With r2SCAN ΔSCF on r2SCAN+rVV10 geometries, we obtain for a surface Zr atom (bonded to 6 O, and to F of the adsorbate; 0.8 Å below the adsorbate-free surface's top heavy atom; one of 2 alike) beside intact adsorbed ClF3 on bare m-ZrO2(-111) surface (coverage 0.75 × 10¹⁴ cm⁻²) (remark: its lab check passed, but had no case like this; at best metastable, as a reacted form is lower; less sure for a transition metal in a compound) a binding energy offset of the zirconium 3d5/2 photoemission peak from the substrate's own peak of -0.04 eV, a Zr 3d5/2 CLS in the initial-state approximation, relative to the substrate peak of -0.20 eV and a final-state contribution to the Zr 3d5/2 core-level shift relative to the substrate peak of 0.16 eV.